First-principles data

Q: What does PBEsol give for orthorhombic Al₄Ru₆TiW (Pmmm)?
A: The computed Eg is 0.0 eV.

Task: estimate the HSE06 result for monoclinic Cs₃PS₂Se (Cm).
Answer: computed Eg 3.2 eV

Task: estimate the v2-sregTM result for trigonal ordered Hf₀.₅Zr₀.₅N (P321).
Answer: computed Eg 0.0 eV

Q: What does TM give for the (100) surface of Li5CuO4 (C2/m) (8.9 Å film)?
A: The computed Eg is 1.0 eV.

Q: What does HSE06 give for monoclinic Al₅As₂GaNP₃ (Pm)?
A: The computed Eg is 0.9 eV.

Task: estimate the HSE06 result for the (101̄0) facet of hexagonal B₆ScV₂ (P6/mmm) (d_slab = 13.6 Å).
Answer: computed Eg 0.0 eV

Task: estimate the HISS+SOC result for the (010) facet of monoclinic ordered In₀.₄Al₀.₆P₀.₆As₀.₄ (Cm) (d_slab = 6.1 Å).
Answer: computed Eg 1.4 eV

Task: estimate the r²SCAN result for a thin film exposing the (112̄0) face of As₂PtY₂ (film thickness ~8 Å, plane indexed on the ordered lattice, Ni replacing the outermost Pt atoms) (remark: doubtful: the gap is so narrow that the bands may be crossed or inverted).
Answer: computed Eg 0.1 eV